{"compound": "bare Ru(0001) surface", "system": "reaction MoO2Cl2 → MoO2Cl* + Cl* at a full inhibitor layer of (dimethylamino)trimethylsilane (bound by SiMe3(NMe2) → SiC5H14N* + ½ H2; 1.9 per nm²), slab cell with a surface area of 1.57 nm²", "method": "rev-vdW-DF2//r2SCAN+rVV10", "remark": "not checked against measurements; the inhibitors move aside, over an unknown barrier", "reaction energy (from the separated reactants to the adsorbed products) [eV]": -2.53}